Simulation summary

r²SCAN ΔSCF predicts that an O atom (of a hydroxyl; neighbours In at 2.15 Å (which has 6 O), In at 2.23 Å (5 O); H at 0.963 Å; 0.96 Å from the defect) at interstitial H (charge -1; as a hydroxyl; nearest metals In at 2.7 Å, In at 2.8 Å, Ga at 3.2 Å, In at 3.5 Å and Zn at 3.5 Å) in amorphous InGaZnO4 (cooled at 270 K/ps) (remark: a learned potential made the glass; it may ionize in a larger cell; metals trap two of the electrons, and in HSE06 such forms are almost never as stable as charge +1; without the cell's charged background, about 0.2 eV higher per unit of positive charge) has an EB(O 1s) − ⟨EB(O 1s, defect-free film)⟩ of 0.59 eV.

r²SCAN ΔSCF gives W on Hf's site next to a vacancy of Zr in HfZrO4 (Pc) (polar orthorhombic phase, Hf and Zr in alternate (001) planes, charge -2, atom: O with 1 W at 1.83 Å, 1 Hf at 2.34 Å and 1 Zr at 2.39 Å, 1.8 Å from the defect) (remark: such values missed their lab check) an O 1s XPS chemical shift vs. the equivalent site in the defect-free crystal of 0.78 eV, an O 1s XPS chemical shift vs. the mean of all oxygen sites in the defect-free crystal of 0.56 eV, an O 1s BE shift due to initial-state effects, relative to the same lattice site in the pristine bulk of 1.11 eV and a screening contribution to the O 1s binding-energy shift with respect to the corresponding site in the pristine crystal of -0.33 eV.

r²SCAN ΔSCF on r²SCAN+rVV10 geometries predicts that an O atom (in a molecule with no bond to the surface; bonded to H and P) of intact adsorbed BuPO3H2 on amorphous SiO2 bearing 4.1 OH groups per square nanometer (θ = 0.69 nm⁻²) (remark: not checked against measurements; one small patch, and a learned potential made the glass; the surface is metastable, as it has a lower form) has a core-level O 1s binding-energy shift (relative to O bonded to H and P in gaseous BuPO3H2) of 0.05 eV, an initial-state part of the O 1s shift (relative to O bonded to H and P in gaseous BuPO3H2) of 0.68 eV and a final-state (screening) part of the O 1s shift (relative to O bonded to H and P in gaseous BuPO3H2) of -0.63 eV.

r²SCAN ΔSCF predicts that an O atom (neighbours Ga at 1.88 Å (which has 4 O), In at 2.09 Å (5 O), In at 2.18 Å (5 O), In at 2.58 Å (6 O); 2.48 Å from the defect) at an O vacancy (charge +2; the missing O was bonded to 3 In; nearest metals In at 2.3 Å, In at 2.3 Å, In at 2.5 Å, In at 3.1 Å and In at 3.2 Å) in a-InGaZnO (In:Ga:Zn = 10:1:1) (remark: not checked against measurements; a learned potential made the glass; without the cell's charged background, about 0.2 eV higher per unit of positive charge) has an EB(O 1s) − ⟨EB(O 1s, defect-free film)⟩ of 0.67 eV.

PBEsol ΔSCF on HSE06 geometries gives an O atom (bonded to 1 Si at 1.60 Å and 1 Zr at 2.04 Å with an angle of 103°; 0.9 Å into the amorphous SiO2 from the interface) in a stack of Hf0.5Zr0.5O2 (orthorhombic, (100) orientation) on SiO2 (amorphous) (remark: atoms' shifts narrowly missed their lab check; one small model of the interface; the alloy is an ordered stand-in; includes this model's interface dipole) an O 1s binding energy shift with respect to the average peak position within the orthorhombic Hf0.5Zr0.5O2 of -0.38 eV, an initial-state part of the O 1s shift (relative to the mean line inside the orthorhombic Hf0.5Zr0.5O2) of -1.04 eV and a final-state (screening) part of the O 1s shift (relative to the mean line inside the orthorhombic Hf0.5Zr0.5O2) of 0.66 eV.

PBEsol ΔSCF on r²SCAN geometries predicts that a substitutional aluminum atom complexed with oxygen in an interstitial position (Al_Si–O_i) in diamond cubic silicon (Fd-3m, #227) (charge -1, atom: O with 1 Si at 1.59 Å and 1 Al at 1.69 Å, part of the defect) (remark: such values missed their lab check; one k-point can split like atoms by about 0.3 eV) has an O 1s binding energy minus that of interstitial oxygen in charge state 0 of -1.29 eV.

HSE06 ΔSCF predicts that an O atom (bonded to 2 Si at 1.63 to 1.65 Å with an angle of 132°; 3.3 Å from the defect's centre; 1.7 Å into the amorphous SiO2 from the interface) at an O vacancy (charge 0; 0.4 Å into the Si from the interface) in a stack of SiO2 on Si(001) (model 3) (remark: atoms' shifts narrowly missed their lab check; one small model of the interface) has an O 1s core-level shift with respect to the mean binding energy in the interior of a-SiO2 without the defect of -0.74 eV.

r²SCAN ΔSCF on r²SCAN+rVV10 geometries gives an O atom (in C3H5O2; bonded to C; accepting an H bond from O) of reacted EtCOOH (split into C3H5O2 (on Al) and H (on O)) on bare α-Al2O3(0001) (coverage 0.73 per nm²) (remark: not checked against measurements; other products may be lower) a core-level O 1s binding-energy shift (relative to O bonded to C in gaseous EtCOOH) of -1.03 eV, an initial-state part of the O 1s shift (relative to O bonded to C in gaseous EtCOOH) of 0.25 eV and a final-state (screening) part of the O 1s shift (relative to O bonded to C in gaseous EtCOOH) of -1.28 eV.

PBEsol ΔSCF on r²SCAN+rVV10 geometries gives an O atom (in CH3O3S; bonded to S; accepting an H bond from O; one of 2 alike) of the adsorbed product of the step OH* + MeSO3H → O3SMe* + H2O on hydroxylated MgO(111), with 13.1 bridging OH per nm² (coverage 1.09 per nm²) (remark: not checked against measurements; the product may have lower forms) an O 1s binding energy shift relative to O bonded to S in gas-phase methanesulfonic acid of -3.25 eV.

PBEsol ΔSCF on HSE06 geometries gives an O atom (bonded to 1 H at 0.99 Å, 1 Al at 1.83 Å and 1 Ga at 1.96 Å; bonded to the added H; at the interface) at an O vacancy with added 2 H (charge +4; 0.7 Å into the amorphous InGa3Zn2O8 from the interface) in a stack of amorphous Al2O3 on an amorphous InGa3Zn2O8 substrate (remark: atoms' shifts narrowly missed their lab check; one small model of the interface; includes a wider rearrangement of the stack; the passivant doesn't stay bonded at the defect) an O 1s core-level shift with respect to the mean binding energy in the interior of a-InGa3Zn2O8 without the defect of 2.41 eV, an O 1s initial-state shift with respect to the average binding energy in the interior of the amorphous InGa3Zn2O8 without the defect of 1.33 eV and a final-state relaxation component of the oxygen 1s photoemission shift from the average line inside the amorphous InGa3Zn2O8 before the defect is introduced of 1.08 eV.

HSE06 ΔSCF gives an O atom (bonded to 2 Hf at 2.03 to 2.07 Å and 1 La at 2.27 Å; bonded to the added La; 2.0 Å into the monoclinic HfO2 from the interface) at an O vacancy with 2 La in place of 2 Hf beside it (charge -2; 1.0 Å into the monoclinic HfO2 from the interface) in a stack of HfO2 (monoclinic, (001) orientation) on SiO2 (amorphous) (remark: atoms' shifts narrowly missed their lab check; one small model of the interface; includes a wider rearrangement of the stack) an O 1s core-level shift (CLS) referenced to the mean binding energy within the m-HfO2 in the absence of the defect of -1.04 eV.

LAK ΔSCF on r²SCAN geometries predicts that an O atom (neighbours Ga at 1.88 Å (which has 4 O), Ga at 2.02 Å (5 O), In at 2.17 Å (6 O)) in a-InGaZnO (In:Ga:Zn = 1:3:2) (quenched sample no. 3, free of defects) (remark: not checked against measurements; a learned potential made the glass) has an EB(O 1s) − ⟨EB(O 1s, defect-free film)⟩ of -0.28 eV.

LAK ΔSCF on r²SCAN geometries predicts that an O atom (bonded to 1 Si at 1.63 Å and 2 Al at 1.78 to 2.00 Å; bonded to the added Si; 3.3 Å into the amorphous Al2O3 from the electrode's outer plane) at Si on Al's site (2.9 Å into the amorphous Al2O3 from the electrode's outer plane) in a stack of Mo(110)/amorphous Al2O3/Mo(110) with an excess of 6.2 O atoms nm⁻² (remark: atoms' shifts narrowly missed their lab check; one small model of the interface; the stack has a lower, rebuilt form; includes a wider rearrangement of the stack) has an O 1s core-level shift relative to the same atom in the defect-free structure of 2.04 eV.

RPBE ΔSCF on r²SCAN+rVV10 geometries gives an O atom (bonded to H and C, and to Ru of the surface) of intact adsorbed MeOH on clean Ru(0001) surface (θ = 0.99 nm⁻²) (remark: not checked against measurements) a core-level O 1s binding-energy shift (relative to O bonded to H and C in gaseous MeOH, after adding the adsorbate-free surface's work function) of -1.16 eV.

HSE06 ΔSCF on r²SCAN geometries gives an O atom (neighbours Ga at 1.81 Å (which has 4 O), Ga at 1.84 Å (4 O), Zn at 2.12 Å (5 O); 2.68 Å from the defect) at an O vacancy holding one H (charge +1; as H on metal; the missing O was bonded to 3 Ga; nearest metals Ga at 2.0 Å, Ga at 2.4 Å, Ga at 2.5 Å, Ga at 3.1 Å and Zn at 3.5 Å) in a-Ga-Zn-O (cation ratio Ga:Zn = 5:1) (remark: not checked against measurements; a learned potential made the glass; without the cell's charged background, about 0.2 eV higher per unit of positive charge) an EB(O 1s) − ⟨EB(O 1s, defect-free film)⟩ of -0.18 eV.

HSE06 ΔSCF on r²SCAN geometries gives an oxygen substitutional on nitrogen complexed with a gallium monovacancy (O_N–V_Ga) in α-gallium nitride (charge -2, atom: O with 3 Ga at 1.89 to 1.90 Å, part of the defect) (remark: such values missed their lab check) an O 1s core-level binding energy shift relative to substitutional O on the N site in charge state +1 of -1.96 eV.